First-principles data

Formula & Symmetry & Method & Highest zone-centre vibration of the computed cell [cm⁻¹] \\
\hline
Ca2GeSi3Zn4 & Amm2, orthorhombic & PET-MAD-S 1.6 (machine-learned potential) & 424.8 \\
Sr3V2O8 (strontium orthovanadate) & R-3m, rhombohedral & revPBE0 & 920.0 \\
Ni2RhY & C2/m, monoclinic & PET-OMat-S (machine-learned potential) & 227.9 \\
AlInSSe & P3m1, trigonal & rVV10 & 366.9 \\